Calculated properties

r²SCAN+rVV10 predicts that CH3 adsorbed on Ru(0001)-(2×2)-O with 0.25 ML O in hcp hollows (molecularly adsorbed at 0.99 per nm²) has a deformation energy of the surface of 0.12 eV, a deformation energy of the adsorbate of 0.55 eV, an interaction energy of the deformed adsorbate and surface of -2.69 eV, a nonlocal dispersion term of the adsorption energy of -0.24 eV, a zero-point energy change on adsorption of 0.12 eV and a highest harmonic wavenumber of the adsorbate of 3052 cm-1.
ωB97M-V with measured sublimation enthalpies and rev-vdW-DF2's formation energy of the solid predicts that the deposition of Al3Ta(s) from Ta(CH3)3Cl2(g) and 3 Al(CH3)3(g), releasing 5 C2H6(g) and 2 CH3Cl(g) (remark: this method missed its lab check) has a reaction enthalpy at 298 K of -2.11 eV.
r²SCAN + T-matrix and Boltzmann transport gives Er on C's site in 4H-SiC [P63mc] (4H polytype, quasi-cubic (k) C site, charge +2, 1 unpaired electron, Er relaxed off the site, no free-carrier scattering, 1e20 defects/cm³) (remark: this method missed its lab check on dopants that give free carriers; the defect's scattering is probably a little low; leaves out scattering by the defect's spin or reorientation) a mean phonon-defect scattering rate (2 THz) of 150 ns⁻¹, a mean phonon-defect scattering rate (3 THz) of 110 ns⁻¹, a mean phonon-defect scattering rate (4 THz) of 330 ns⁻¹, a mean phonon-defect scattering rate (6 THz) of 110 ns⁻¹, a mean phonon-defect scattering rate (8 THz) of 250 ns⁻¹ and a mean phonon-defect scattering rate (12 THz) of 250 ns⁻¹.
CCSD(T)//ωB97X-D3(BJ) gives the gas-phase ion-pair formation e⁻ + InH(OMe) → In(OMe)⁺ + H⁻ + e⁻ (remark: not checked against measurements) a thermochemical threshold energy at 0 K of 8.48 eV.
r2SCAN predicts that the 11 O atoms (those within 4 Å of the defect) at interstitial H (charge -1; as H on metal; nearest metals In at 1.8 Å, In at 2.0 Å, In at 2.9 Å, In at 3.0 Å and Ga at 3.0 Å) in amorphous In-Ga-Zn oxide (In:Ga:Zn = 4:1:1) (remark: not checked against measurements; a learned potential made the glass; usually not the lowest form at this charge; without the cell's charged background, about 0.2 eV higher per unit of positive charge) has a mean initial-state O 1s binding-energy shift (relative to the same atoms without the defect) of -0.15 eV.
r²SCAN+rVV10 gives SiMe3(OMe) adsorbed on TiN(111), with a full layer of NH in the places of the next N (coverage 1.08 per nm², intact) (remark: an idealized termination) a net Bader charge on the adsorbate of -0.01 e and a work function change on adsorption of -0.18 eV.
PBEsol + Landauer transport predicts that manganese on the Al sublattice at the Σ3 (112)[1-10] symmetric tilt grain boundary in NiAl with the CsCl structure (2.49 solute atoms/nm²) (remark: the same calculation in r2SCAN missed its lab check on pure metals' clean boundaries; the functionals differ widely on the added resistance; what a magnetic solute adds depends strongly on the functional; may not be converged) has a specific resistance added to the clean boundary's of 0.134 fΩ m², a specific resistance of 0.414 fΩ m², a mean electron reflection probability of 30.3 % and a Landauer conductance per area of 0.7320 ×10¹⁵ S/m².
HSE06 on r²SCAN geometries gives an O atom (bonded to 1 In, 1 Ga and 1 Zn at 1.83 to 2.06 Å) in InGaZnO4 in the amorphous phase (quenched, defect-free, sample ID 6) (remark: such values missed their lab check; a learned potential made the glass; the sign means little, as η is near 1) a quadrupole coupling C_Q of ¹⁷O of 5.78 MHz.
scalar-relativistic LDA gives the isolated neutral Zn–Rh diatomic system (head-on impact, CM-frame energies, lowest electronic state obtained) (remark: not checked against measurements) a distance of closest approach (at 1000 eV) of 0.612 Å and a distance of closest approach (at 3000 eV) of 0.4412 Å.
scalar-relativistic r²SCAN gives an isolated pair of neutral Re atoms (lowest electronic state found) a highest occupied orbital energy (1 Å apart) of -4.53 eV, a highest occupied orbital energy (1.1 Å apart) of -4.36 eV, a highest occupied orbital energy (1.2 Å apart) of -4.22 eV, a highest occupied orbital energy (1.3 Å apart) of -3.88 eV, a highest occupied orbital energy (1.4 Å apart) of -3.42 eV and a highest occupied orbital energy (1.5 Å apart) of -3.63 eV.
B2GP-PLYP-D3(BJ)//ωB97X-D3(BJ) predicts that the gas-phase dissociative electron attachment e⁻ + RuH2 → RuH⁻ + H (remark: not checked against measurements) has a thermochemical threshold energy at 0 K of 2.01 eV.
DD-r²SCAN predicts that In on the Hf site in monoclinic hafnium oxide (M_tot = 1 μ_B at q = 0, M_tot = 0 μ_B at q = -1) (remark: the same atoms are lower as another defect) has a mass-weighted displacement ΔQ between the charge states (0/-1) of 3.29 amu^½ Å and a largest displacement of an atom between the charge states (0/-1) of 0.20 Å.